CuIrS2 (No. 166), (11-20) surface, 10.7 Å film by r2SCAN+SOC => surface energy 1.1 J/m^2
SnTi6Zn (No. 123) by DFT-r2SCAN => near-Fermi-level density of states (DOS, window half-width ≈ 0.4 eV) 1.163 states/eV per atom, mixing energy relative to Ti3Sn and Ti3Zn in the Pm-3m structure 0.637 meV atom⁻¹
Al2Ga5Sb7 (No. 119) by r2SCAN+D3(BJ)-ATM => heat of formation -0.2 eV per atom
Cs3F2Cl (P-3m1) by TM => average electron effective mass 0.43 m0